DFT results

clean (001)-oriented monoclinic HfO2 surface, surface Hf atom (bonded to 4 O, and to O of the adsorbate; 0.8 Å below the adsorbate-free surface's top heavy atom) beside intact adsorbed acetic acid, at a coverage of 0.95/nm²; r²SCAN+rVV10 (remark: the surface is metastable, as it has a lower form; at best metastable, as a reacted form is lower; a bond of the surface opens); shortest Hf–O bond: 1.92 Å; distance from Hf to its farthest bonded O neighbor: 2.22 Å; Hf–O bond length to the adsorbate: 1.98 Å